First-principles data

| Compound | Symmetry | Case | Functional | Remark | Result |
|---|---|---|---|---|---|
| Sc2Pd2O7 | Fd-3m | - | DFT (r2SCAN) | - | strongest IR peak position 669 cm⁻¹; integrated intensity of the strongest infrared absorption band 3031 km/mol; total infrared intensity 8149 km/mol; max. polar LO freq. 719 cm⁻¹ |
| double perovskite HoBa2SbO6 | - | holes | r2SCAN + SOC | - | 900 K Seebeck coefficient when doped to 1e+18 carriers per cubic centimeter 848 μV K⁻¹; 900 K Seebeck coefficient when doped to 1e+19 carriers per cubic centimeter 649 μV K⁻¹; 900 K Seebeck coefficient when doped to 1e+20 carriers per cubic centimeter 451 μV K⁻¹; 900 K Seebeck coefficient when doped to 1e+21 carriers per cubic centimeter 252 μV K⁻¹ |
| BiAsSe3 | R3m | - | r2SCAN + SOC | The undoped crystal's own electrons and holes change the coefficient by 10 μV/K or more up to 10¹⁹ per cm³ at 600 K and up to 10²⁰ at 900 K, and the second set's often at heavier doping and lower temperature too. Those values, of which some even have their sign reversed, hang on the gap, and on giving electrons and holes the same relaxation time. r2SCAN usually makes a gap too narrow. HSE06 gives these bands a gap of 0.46 eV | intrinsic carrier concentration ni at T = 300 K 1.5e+16 cm^-3; intrinsic carrier concentration ni at T = 600 K 1.3e+18 cm^-3; intrinsic carrier concentration ni at T = 900 K 8.6e+18 cm^-3 |
| ordered Mg0.5Zn0.5S | R3m | holes | r2SCAN + SOC | - | max. power factor/τ (T = 300 K) 18 ×10¹⁰ W/(m K² s); max. power factor/τ (T = 600 K) 49 ×10¹⁰ W/(m K² s); max. power factor/τ (T = 900 K) 78 ×10¹⁰ W/(m K² s) |
| Sr4P2Se | Fd-3m | at 300 K | r2SCAN+rVV10 | - | phonon frequency below which 50% of the heat is carried for a grain size of 100 nm 55 cm⁻¹; phonon frequency below which 90% of the heat is carried for a grain size of 100 nm 116 cm⁻¹ |
| Ba2MgReN4 | P21/m | - | DFT (r2SCAN) | - | √⟨u_a²⟩ of Re at 298 K 0.063 angstrom; RMS atomic displacement (Re, b axis, 298 K) 0.059 angstrom; rms vibrational amplitude of rhenium in the c direction at 298 K 0.065 angstrom; √⟨u_a²⟩ of N at 298 K 0.093 angstrom; RMS atomic displacement (N, b axis, 298 K) 0.095 angstrom; rms vibrational amplitude of nitrogen in the c direction at 298 K 0.089 angstrom |
| Pd3Sr2O8 | R-3m | - | DFT (r2SCAN) | - | strongest IR peak position 480 cm⁻¹; integrated intensity of the strongest infrared absorption band 5575 km/mol; total infrared intensity 8370 km/mol; max. polar LO freq. 658 cm⁻¹ |
| ScAs3O9 | Cc | - | DFT (r2SCAN) | - | max. polar LO freq. 1026 cm⁻¹ |
| TiScO3 | R-3 | - | r2SCAN+U | - | minimum Ti–O interatomic distance 2.03 angstrom; minimum Sc–O interatomic distance 2.06 angstrom |
| Sc4As2PS | P2/m | - | DFT (r2SCAN) | - | phonon energy at 50% accumulation of the 77 K electrical resistivity 23 meV |
| Cd3Se2S | Cc | - | r2SCAN and r2SCAN+rVV10 | signs depend on the cell's orientation | r33 (ionic) 1.05 pm/V; r11 (ionic) -0.77 pm/V; r62 (ionic) 0.75 pm/V; r21 (ionic) 0.74 pm/V; r42 (ionic) -0.54 pm/V; r23 (ionic) -0.52 pm/V |
| Cu2CdSiSe3S | Cm | - | DFT (r2SCAN) | signs depend on the cell's orientation | r42 (ionic) -0.66 pm/V; r23 (ionic) -0.22 pm/V; r51 (ionic) 0.85 pm/V; r13 (ionic) 0.46 pm/V; r33 (ionic) 0.11 pm/V; r31 (ionic) 0.06 pm/V |
| ZnZr3C | Cmcm | - | DFT (r2SCAN) | - | electron–phonon mass-enhancement parameter λ 0.47; share of the total EPC constant due to the three lowest-frequency phonon branches 35 %; superconducting critical temperature Tc 0.87 K; anisotropic Tc 0.99 K; superconducting transition temperature from the McMillan formula 0.99 K; Tc (Allen-Dynes) 1.0 K |
| Pb3TiO6 | Cmc21 | electrons | r2SCAN + SOC | - | 600 K Seebeck coefficient when doped to 1e+18 carriers per cubic centimeter -562 μV K⁻¹; 600 K Seebeck coefficient when doped to 1e+19 carriers per cubic centimeter -366 μV K⁻¹; 600 K Seebeck coefficient when doped to 1e+20 carriers per cubic centimeter -187 μV K⁻¹; 600 K Seebeck coefficient when doped to 1e+21 carriers per cubic centimeter -59 μV K⁻¹ |
| AlLaH6 | R-3m | - | DFT (r2SCAN) | - | minimum Al–H interatomic distance 1.72 angstrom; minimum La–H interatomic distance 2.44 angstrom |
| NiP2O6 | C2/c | at 300 K | r2SCAN+U | - | phonon frequency below which 50% of the heat is carried 88 cm⁻¹; phonon frequency below which 90% of the heat is carried 304 cm⁻¹ |